Computed values

HISS run on C18H10Cl2O2S2 in P-1, no. 2 (remark: doubtful) finished: conduction-band effective mass = 4.68 m0
rev-vdW-DF2 run on AuI4Li3 in Amm2, no. 38, on the lattice of Li3AgI4 finished: conduction-band effective mass = 0.24 m0
vdW-DF2 run on BiBr3 in P21/c, no. 14, -1% uniaxial strain along [010] finished: conduction-band effective mass = 0.66 m0
DFT-HSE06 run on NaLiZnTe2 in P3m1, -1.5% biaxial strain in the (0001) plane finished: conduction-band effective mass = 0.15 m0
TASK run on CTe2 in Pbcn, no. 60, at 1 GPa (remark: doubtful) finished: conduction-band effective mass = 0.59 m0
DFT-PBEsol run on SrScAgTe3 in Cmcm (remark: doubtful: the gap is so narrow that the bands may be inverted) finished: conduction-band effective mass = 0.62 m0
r2SCAN+D3(BJ) run on C6H18BGaO in P21/c, no. 14 (remark: doubtful: the cell isn't fully relaxed) finished: conduction-band effective mass = 0.87 m0
PBEsol+D3 run on ordered Cd0.75Zn0.25Se in P-43m, no. 215 finished: conduction-band effective mass = 0.05 m0